Calculated properties

At the DD-r2SCAN level, the Sc$_\text{Hf}$–Cu$_\text{i}$ complex in monoclinic HfO$_2$ (spin state with total moment 1 μB for defect charge +1 and 0 μB for defect charge 0) shows a (+/0) CTL above the VBM of 3.44 eV and a (+/0) CTL below the CBM of 3.14 eV.

According to DD-r2SCAN, P on Si's site next to a vacancy of Si in 4H-SiC (space group P63mc) (on the hexagonal site of Si and the quasi-cubic site of Si, net spin 1 μB at charge -2 and 0 μB at charge -3) has a (2−/3−) CTL above the VBM of 2.92 eV and a (2−/3−) CTL below the CBM of 0.59 eV.

According to HSE06 + a hydrogenic model with r2SCAN's band mass, the point defect Na$_\text{i}$ in trigonal Te (remark: an unsure finite-size correction; a lower state may be missing; spin-orbit coupling matters here, and is left out; this method missed its lab check) has a (+/0) CTL above the VBM of 0.61 eV.

According to DD-RSH-CAM, the point defect Ir$_\text{Cd}$ in Mg$_3$CdTe$_4$ (magnesium cadmium telluride) (space group P-43m) (atomically ordered alloy) (remark: spin-orbit coupling matters here, and is left out; less sure for a partly filled d or f shell; a charge may not be stable) has a (2+/+) CTL above the VBM of 0.25 eV and a (2+/+) CTL below the CBM of 3.11 eV.

According to r2SCAN+rVV10+SOC, a single-atom In adsorbate on free-standing penta-PdSe$_2$ monolayer (remark: such values missed their lab check) has a (+/0) CTL above the VBM of 0.79 eV, a (+/0) CTL below the CBM of 0.82 eV, a vacuum-referenced (+1/0) charge transition level of -4.82 eV, a (0/−) CTL above the VBM of 1.38 eV, a (0/−) CTL below the CBM of 0.22 eV and a vacuum-referenced (0/-1) charge transition level of -4.22 eV.

At the DD-RSH-CAM level, the point defect W$_\text{i}$ in rhombohedral TiBaO$_3$ (remark: a lower state may be missing; spin-orbit coupling matters here, and is left out; less sure for a partly filled d or f shell; the guest may have taken a host atom's site; this method missed its lab check) shows a (3+/2+) CTL above the VBM of 3.57 eV and a (3+/2+) CTL below the CBM of 1.62 eV.

At the G₀W₀@r2SCAN + r2SCAN+rVV10 relaxation energies level, the point defect W$_\text{i}$ in GaAlSb$_2$ (gallium aluminum antimonide) (space group P-4m2) (atomically ordered alloy) (remark: a lower state may be missing; spin-orbit coupling matters here, and is left out; less sure for a partly filled d or f shell; not converged with the cell's size; not checked against measurements) shows a (+/0) CTL above the VBM of 0.56 eV.

According to HSE06 on r2SCAN geometries, La interstitial in a-GeO$_2$ (most stable site in each amorphous cell, cell-averaged) (remark: not checked against measurements; a learned potential made the glass) has a (3+/+) CTL above the VBM of 2.36 eV.

According to r2SCAN+rVV10 with HSE06 band edges, the point defect Pt$_\text{Bi}$ in rhombohedral Bi$_2$Te$_3$ (space group R-3m) (remark: spin-orbit coupling matters here, and is left out; less sure for a partly filled d or f shell; a charge may not be stable; this method missed its lab check) has a (+/0) CTL above the VBM of 0.62 eV, a (+/0) CTL below the CBM of 0.22 eV, a (0/−) CTL above the VBM of 0.72 eV and a (0/−) CTL below the CBM of 0.13 eV.

At the r2SCAN+rVV10 level, an adatom of N on free-standing monolayer 1T-ZrSe2 (remark: the same atoms are lower as another defect; such values missed their lab check) shows a (+/0) CTL above the VBM of 0.22 eV, a (+/0) CTL below the CBM of 0.62 eV and a vacuum-referenced (+1/0) charge transition level of -5.77 eV.

According to HSE06 hybrid DFT, the O$_\text{N}$–Zr$_\text{Al}$ complex in AlN (aluminum nitride) (most stable configuration of each charge state) (remark: the spin is unsure; not checked against measurements) has a (0/−) CTL above the VBM of 4.69 eV, a pressure dependence of the (0/-1) level above E$_V$, d(E$_T$ − E$_V$)/dP of 28 meV/GPa and a pressure dependence of the (0/-1) level depth below E$_C$, d(E$_C$ − E$_T$)/dP of 15 meV/GPa.

According to HSE06 hybrid DFT, Si on Ga's site next to Si on Ga's site in zinc-blende GaP (space group F-43m) (in its lowest form at each charge) (remark: not checked against measurements) has a (+/0) CTL above the VBM of 2.01 eV, a pressure dependence of the (+1/0) level above E$_V$, d(E$_T$ − E$_V$)/dP of 2 meV/GPa and a pressure dependence of the (+1/0) level depth below E$_C$, d(E$_C$ − E$_T$)/dP of -22 meV/GPa.

At the HSE06 hybrid DFT level, the point defect Ge$_\text{Al}$ in α-Al$_2$O$_3$ (spin state with total moment 1 μB for defect charge 0 and 0 μB for defect charge -1) (remark: one charge is never the lowest (negative U)) shows a (0/−) CTL above the VBM of 5.26 eV and a (0/−) CTL below the CBM of 2.85 eV.

At the HSE06 hybrid DFT level, Re on B's site in cubic BAs (space group F-43m) (remark: spin-orbit coupling matters here, and is left out; less sure for a partly filled d or f shell; a charge may not be stable) shows a (0/−) CTL above the VBM of 1.81 eV and a (0/−) CTL below the CBM of 0.02 eV.

According to DD-RSH-CAM, the point defect Si$_\text{P}$ in GaAl$_3$P$_4$ (gallium aluminum phosphide) (space group P-43m) (atomically ordered alloy) (remark: this method missed its lab check) has a (+/0) CTL above the VBM of 0.31 eV, a (+/0) CTL below the CBM of 2.15 eV, a (0/−) CTL above the VBM of 0.74 eV and a (0/−) CTL below the CBM of 1.72 eV.

According to r2SCAN with HSE06 band edges + a hydrogenic model with r2SCAN's band mass, B on Zn's site in MgZnO2 (space group Pmc21) (an ordered alloy) (remark: the host's gap may be too narrow; this method missed its lab check) has a (+/0) CTL above the VBM of 3.78 eV and a (+/0) CTL below the CBM of 0.08 eV.

According to HSE06 on r2SCAN geometries, an extra Co atom in amorphous Y2O3 (mean over cells' lowest sites) (remark: not checked against measurements; a learned potential made the glass) has a (3+/2+) CTL above the VBM of 1.38 eV, a (2+/+) CTL above the VBM of 3.01 eV and a (+/0) CTL above the VBM of 4.07 eV.

At the r2SCAN meta-GGA level, Ni interstitial in a-MgSiO$_3$ (most stable site in each amorphous cell, cell-averaged) (remark: not checked against measurements; a learned potential made the glass; charge or spin leaves the guest in some cells; inside a band) shows a (3+/2+) CTL above the VBM of -0.85 eV.

At the DD-RSH-CAM level, the point defect Co$_\text{i}$ in 2H-MoTe$_2$ (space group P6$_3$/mmc) (remark: a lower state may be missing; less sure for a partly filled d or f shell; this method missed its lab check) shows a (+/0) CTL above the VBM of 0.42 eV, a (+/0) CTL below the CBM of 0.72 eV, a (0/−) CTL above the VBM of 0.83 eV and a (0/−) CTL below the CBM of 0.31 eV.

At the HISS level, Bi on Zr's site in monoclinic ZrO2 (space group P21/c) (net spin 0 μB at charge +1 and 1 μB at charge 0) (remark: one charge is never the lowest (negative U); this method missed its lab check) shows a (+/0) CTL above the VBM of 2.70 eV and a (+/0) CTL below the CBM of 3.43 eV.

According to G₀W₀@r2SCAN + r2SCAN+rVV10 relaxation energies, the point defect C$_\text{i}$ in rhombohedral Bi$_2$Se$_3$ (space group R-3m) (remark: a lower state may be missing; spin-orbit coupling matters here, and is left out; a charge may not be stable; not converged with the cell's size; not checked against measurements) has a (4+/3+) CTL above the VBM of 0.49 eV and a (2+/+) CTL above the VBM of 0.42 eV.

At the HSE06 hybrid DFT level, the Ag$_\text{Zn}$–V$_\text{S}$ complex in zinc-blende ZnS (most stable configuration of each charge state) (remark: not checked against measurements) shows a (+/−) CTL above the VBM of 1.77 eV, a pressure dependence of the (+1/-1) level above E$_V$, d(E$_T$ − E$_V$)/dP of -141 meV/GPa and a pressure dependence of the (+1/-1) level depth below E$_C$, d(E$_C$ − E$_T$)/dP of 204 meV/GPa.

According to HSE06 hybrid DFT, the point defect V$_\text{Zr}$ in ZrSiO$_4$ (space group I4$_1$/amd) (spin state with total moment 1 μB for defect charge -1 and 0 μB for defect charge -2) (remark: one charge is never the lowest (negative U)) has a (−/2−) CTL above the VBM of 1.48 eV and a (−/2−) CTL below the CBM of 4.97 eV.

According to HSE06 hybrid DFT, the Si$_\text{Ga}$–V$_\text{As}$ complex in GaAs (gallium arsenide) (most stable configuration of each charge state) (remark: the pair may not be bound) has a (2+/0) CTL above the VBM of 0.57 eV, a pressure dependence of the (+2/0) level above E$_V$, d(E$_T$ − E$_V$)/dP of -69 meV/GPa and a pressure dependence of the (+2/0) level depth below E$_C$, d(E$_C$ − E$_T$)/dP of 186 meV/GPa.